DFT results

Crystal, Symmetry, Functional, Remark, Maximum zone-center phonon frequency (no LO-TO splitting) [cm⁻¹]
MgMnSe2, P-4m2, PET-OMat-S (machine-learned potential), without LO-TO splitting, 276
IrSnS4, P2/m, HSE06+D3(BJ), without LO-TO splitting, 384
Nb6NiPt, Pm-3, SevenNet-l3i5 (machine-learned potential), without LO-TO splitting, 248
Ag3Rh3Cu6Al4, Cm, MACE-MPA-0 (machine-learned potential), without LO-TO splitting, 323
VRuGa, P63/mmc, DFT (PBEsol), without LO-TO splitting, 277
AlBN2, R3m, DFT (PBEsol), without LO-TO splitting, 1022
YCoRuGe2, I-4m2, MACE-MPA-0 (machine-learned potential), without LO-TO splitting, 274
Co5Cu, P-6m2, PET-OMat-S (machine-learned potential), without LO-TO splitting, 275